Calculated properties

Task: estimate the DD-r²SCANH with spin-orbit coupling result for Sc4In2O9 (P-3c1).
Answer: offset of the lowest direct gap above the band gap computed with DD-r²SCANH 0.00 eV

Q: What does r²SCAN+rVV10 give for the (100) surface of Ta2Pt3S8 (Pbam)?
A: The surface energy is 0.42 J m⁻².

Q: What does r2SCAN give for CoP2 (P21/c)?
A: The density is 5.17 g/cm^3 and the crystal binding energy relative to isolated atoms is 4.35 eV per atom.
Measurements on it find a density of 5.08 g/cm³ (monoclinic, 300 K).

Q: What does the study of a defect (r²SCAN, against HSE06's band edges) give for Ru_P in beta-ZnP2?
A: The E_f(defect) at E_F = (E_V + E_C)/2 for the most favorable chemical potentials is 3.69 eV.